Formula; Space group; Case; Theory; Remark; Result
Cu₂Ni₃Co₂; No. 160; -; PBE; -; energy of formation 0.0 eV/atom
CdZnS2; P3m1; (11-20) surface, 7.9 Å film; HSE06@PBE; -; computed band gap 3.2 eV
ordered Si₀.₅Ge₀.₅; No. 166; -; LDA; doubtful: it includes the strain energy of another functional's geometry; energy of formation 0.0 eV/atom
TiBi₂PbO₆; No. 146; neutral bismuth vacancy (VBi) (site 2 of 2), 30-atom cell, chemical potentials of the pure elements; PET-OMat-S (machine-learned potential); -; defect formation energy 3.8 eV
(101̄0) NiAs-type VP surface; -; 8.0 Å thick layer; PBEsol; -; surface energy 1.9 J/m2
Pt₆RhIr; No. 187; -; PBE; -; density of states within about 0.4 eV of the Fermi level 1.647 states/eV per atom
In2BPSb2; P3m1; (11-20) surface, 8.4 Å film; PBE+D3(BJ); -; electron affinity 4.2 eV
RuVTiC; No. 164; selenium-for-carbon substitution (Se(C)) (next to 6 Ti), 1/8 substitution; r2SCAN+SOC; doubtful: it includes the strain energy of another functional's geometry; substitution energy 3.2 eV